First-principles data

DFT (PBEsol) gives trigonal Nb4Ta3CN6 in P3m1 a single-crystal elastic constant C33 of 824.8 GPa, a single-crystal elastic constant C44 of 213.8 GPa and a polycrystalline Poisson's ratio ν (Hill average) of 0.230.
HSE06+D3(BJ) predicts that hexagonal W3TaS2Se6 in P-6m2 has a single-crystal elastic constant C33 of 93.47 GPa, a single-crystal elastic constant C44 of 26.55 GPa and a polycrystalline Poisson's ratio ν (Hill average) of 0.211.
DFT (PBEsol) predicts that tetragonal Y2ZrP3 (yttrium zirconium phosphide) in I4/mmm has a single-crystal elastic constant C33 of 272.4 GPa, a single-crystal elastic constant C44 of 51.67 GPa, a polycrystalline Poisson's ratio ν (Hill average) of 0.229, a longitudinal wave speed cL in a polycrystal of 6.451 km s⁻¹, a shear sound speed (polycrystalline) of 3.826 km s⁻¹ and a θD from elastic constants of 461.6 K.
DFT (PBEsol) gives tetragonal ZnMgGe2P4 in I-4 a single-crystal elastic constant C33 of 106.4 GPa, a single-crystal elastic constant C44 of 51.64 GPa, a maximum zone-centre phonon frequency ω_max of the modelled cell of 398.1 1/cm, a polycrystalline Poisson's ratio ν (Hill average) of 0.281, a longitudinal wave speed cL in a polycrystal of 5.961 km s⁻¹ and a shear sound speed (polycrystalline) of 3.288 km s⁻¹.
DFT (PBEsol) gives TaNi7As2 in I4/mmm a single-crystal elastic constant C33 of 226.4 GPa, a single-crystal elastic constant C44 of 96.31 GPa, a polycrystalline Poisson's ratio ν (Hill average) of 0.365, a longitudinal wave speed cL in a polycrystal of 5.245 km s⁻¹, a shear sound speed (polycrystalline) of 2.421 km s⁻¹ and a θD from elastic constants of 348.5 K.
r2SCAN meta-GGA predicts that HfMn4P2 in P42/mnm has a single-crystal elastic constant C33 of 446.3 GPa, a single-crystal elastic constant C44 of 143.6 GPa, a polycrystalline Poisson's ratio ν (Hill average) of 0.309, a longitudinal wave speed cL in a polycrystal of 6.701 km s⁻¹, a shear sound speed (polycrystalline) of 3.521 km s⁻¹ and a θD from elastic constants of 513.2 K.
DFT (PBEsol) gives tetragonal TiIr2In intermetallic in I4/mmm a single-crystal elastic constant C33 of 343.7 GPa, a single-crystal elastic constant C44 of 114.5 GPa and a polycrystalline Poisson's ratio ν (Hill average) of 0.311.
rVV10 predicts that rhombohedral Th2S2SeH2 in R-3m has a single-crystal elastic constant C33 of 47.73 GPa, a single-crystal elastic constant C44 of 11.92 GPa and a polycrystalline Poisson's ratio ν (Hill average) of 0.272.